First-principles data

Sb2Te3 (diantimony tritelluride) [R-3m], two-dimensional structure, 2-layer-thick film; LDA (VWN); computed band gap E_g 0.36 eV; vs expt.: bulk Sb2Te3 (R-3m): band gap = 0.3 eV (300 K)
WMoC2 [Imm2], (100) surface, 8.8 Å film; PBE; electron work function 4.46 eV
MoPt2Si3 [Pmc21], neutral B(i) defect, relative to the pure elements, supercell of 24 atoms; PET-OMAD-S (machine-learned potential); defect formation enthalpy ΔH_f 1.47 eV
Nb4AsP3 [C2], Hf substituting for Nb (site 2 of 3), 25% Hf; PBE; average DOS within approximately ±0.4 eV of the Fermi level 0.455 states/eV per atom
Cd8Zn8SbSe11Te4 [Fmm2]; PBE; lattice parameter a 17.05 Å; cell length b 17.16 Å; c lattice constant 12.39 Å
Si [P-1], neutral Si vacancy (site 3 of 4), 32-atom cell, from the pure elements; r2SCAN (remark: doubtful: it includes the strain energy of another functional's geometry); defect formation enthalpy ΔH_f 3.09 eV
Al2BN3 [Amm2]; rev-vdW-DF2; density 2.690 g/cc; nearest-neighbor distance averaged over all atoms 1.579 Å; lattice parameter a 5.901 Å; cell length b 8.825 Å; c lattice constant 5.064 Å; average distance between B and its 3 nearest neighbours 1.472 Å
(0001) C40 niobium disilicide surface, film thickness 11.0 Å; PBE; average DOS within approximately ±0.2 eV of the Fermi level 0.788 states/eV per atom
(11-20) MnFeNi surface [P3m1], film thickness 4.9 Å; PBEsol (remark: doubtful); nearest-neighbor distance averaged over all atoms 2.283 Å; separation of the film's two opposite outermost atomic planes 3.493 Å; shortest interatomic distance 2.250 Å
(010) Cd4SSe3 surface [Cm], film thickness 6.5 Å; PBE; ionisation energy 5.88 eV
dhcp copper, neutral V(Cu) defect (site 1 of 2), relative to the pure elements, supercell of 36 atoms; SevenNet-l3i5 (machine-learned potential); defect formation enthalpy ΔH_f 1.02 eV
Sb2S3 (diantimony trisulfide), two-dimensional structure; LDA; CBM depth below vacuum 4.45 eV
Li2PdH4 [I4/mmm], neutral Pd(Li) defect, 28-atom simulation cell; vdW-DF-C09 (remark: doubtful); net spin magnetic moment per cell 0.005 Bohr magnetons; highest spin magnetic moment among all atomic sites 0.002 Bohr magnetons
Bi3Sb3Se4Te5, neutral Se(Te) defect (site 5 of 5) in a sheet, 30-atom simulation cell; LDA (remark: doubtful); CBM depth below vacuum 4.80 eV
Cd4ZnTe5 [Cm]; PBEsol; lattice parameter a 7.843 Å; cell length b 4.529 Å; c lattice constant 18.73 Å
CrAsS4, two-dimensional structure; r2SCAN (remark: not the ground state); E_form -0.43 eV atom⁻¹
La3Si2 [P4/mbm], Lu substituting for La (4-fold site), 1 in 18; PBE; substitution energy -0.16 eV
(111) cubic disilver oxide surface [Pn-3m], film thickness 10.9 Å; PBE+D3(BJ); ionisation energy 4.96 eV
(11-20) In2Ga3PAs4 surface [R3m], film thickness 8.2 Å; PBEsol; ionisation energy 5.03 eV
CdZn3S4 [P3m1], neutral V(Zn) defect (site 1 of 3), relative to the pure elements, supercell of 32 atoms; PET-OMat-S+D3(BJ) (machine-learned potential); defect formation enthalpy ΔH_f 3.81 eV
portlandite (CaH2O2), two-dimensional structure, thickness 1 layer; PBE+D3(BJ); cleavage energy 0.49 J/m²
Ge2SiC [P-4m2], P(Ge) defect, substituted fraction x = 1/16; PBEsol; average DOS within approximately ±0.4 eV of the Fermi level 0.131 states/eV per atom
InGa2Sb3 [Cm]; r2SCAN; lattice parameter a 7.683 Å; cell length b 13.30 Å; c lattice constant 4.442 Å; density 5.556 g/cc; nearest-neighbor distance averaged over all atoms 2.682 Å; lattice angle β of the conventional cell 125.3 deg
(11-20) VGe2Sb surface [R3m], film thickness 3.6 Å; PBEsol; ionisation energy 4.78 eV
MgO [F-43m], neutral O interstitial, 32-atom cell; r2SCAN; maximum host-atom displacement 0.767 Å
(110) Ni2GeSi surface [Pmm2], film thickness 9.0 Å; LDA (remark: doubtful: it includes the strain energy of another functional's geometry); surface energy 1.22 J/m²
Al2AsSb [P3m1]; HSEsol; computed band gap E_g 0.93 eV
(11-20) KNaI2 surface [R-3m], film thickness 9.4 Å; HSEsol; computed band gap E_g 4.40 eV
Ca4Te3Se [Pm-3m]; PBEsol; density 4.321 g/cc; nearest-neighbor distance averaged over all atoms 3.103 Å; lattice parameter a 6.207 Å; average distance between Se and its 6 nearest neighbours 3.103 Å; average distance between Te and its 6 nearest neighbours 3.103 Å
AlNbO4 (aluminum orthoniobate) [Pbcn], (010) surface, film thickness 16.9 Å; revPBE; CBM depth below vacuum 3.90 eV
L12 AgPt3 [Pm-3m]; PBEsol; density 18.85 g/cc; nearest-neighbor distance averaged over all atoms 2.785 Å; lattice parameter a 3.938 Å; average distance between Pt and its 12 nearest neighbours 2.785 Å; average distance between Ag and its 12 nearest neighbours 2.785 Å; vs expt.: a = 3.9 Å (AuCu3 I type (L1_2))
Li2MgMn3O8 [R-3m], neutral Mn-on-Li antisite, 28-atom cell, from the pure elements; r²SCAN+rVV10 (remark: doubtful: it includes the strain energy of another functional's geometry); defect formation enthalpy ΔH_f 0.77 eV